First-principles data

[LAK] hexagonal SrAuP(11-20) slab in P6_3/mmc, hexagonal, 4.3 Å film: conduction band minimum below the vacuum level = 2.72 eV
[r2SCAN+rVV10] monoclinic YCuSTe(0 1 0) slab in P2_1/c, monoclinic, 11.0 Å film: conduction band minimum below the vacuum level = 4.69 eV
[DFT (LDA)] Tl2Cu2HfSe4 in C2/m, (010) surface, 7.7 Å film: conduction band minimum below the vacuum level = 4.28 eV
[DFT-PBEsol] monoclinic Al3B2P4As(0 1 0) slab in Cm, monoclinic, 3.6 Å film: conduction band minimum below the vacuum level = 4.00 eV
[DFT-PBEsol] rhombohedral B2PSb(11-20) slab in R3m, rhombohedral, 3.5 Å film: conduction band minimum below the vacuum level = 4.25 eV
[DFT-PBEsol] Sr2MnO3F in P4/nmm, (100) surface, 7.6 Å film (remark: not the ground state): conduction band minimum below the vacuum level = 3.33 eV
[DFT-r2SCAN] Ga2Al2AsSb3 in Cm, (010) surface, 4.3 Å film: conduction band minimum below the vacuum level = 3.67 eV
[DFT-PBEsol] monoclinic Y2Sc5N7(0 0 1) slab in C2/m, monoclinic, 14.3 Å film: conduction band minimum below the vacuum level = 3.68 eV
[DFT (LDA)] CaAlSiN3 in P21, (100) surface, 4.9 Å film: conduction band minimum below the vacuum level = 1.43 eV
[TM] PdSnSe4 in P2/m, sheet, 3 layers: conduction band minimum below the vacuum level = 5.13 eV
[TASK] monoclinic RhAsP(1 0 0) slab in P2_1, monoclinic, 16.2 Å film: conduction band minimum below the vacuum level = 4.95 eV
[HISS] NiBi2F8 in C2/m, sheet, 1 layer (remark: not the ground state): conduction band minimum below the vacuum level = 3.70 eV
[r2SCAN+D3(BJ)-ATM] orthorhombic silver aluminate (AgAlO2) in Pna2_1, orthorhombic, (1 0 0) face, 8.0 Å film: conduction band minimum below the vacuum level = 4.38 eV
[HISS] monoclinic Pb2CdSeTe2(1 1 0) slab in C2/m, monoclinic, 8.3 Å film: conduction band minimum below the vacuum level = 3.36 eV
[DFT-r2SCAN] Cs2PtF4Cl2 in I4/mmm, (100) surface, 10.4 Å film: conduction band minimum below the vacuum level = 4.79 eV
[r2SCAN+rVV10] monoclinic silver permanganate (AgMnO4) in P2_1/c, monoclinic, (0 1 0) face, 12.5 Å film: conduction band minimum below the vacuum level = 5.68 eV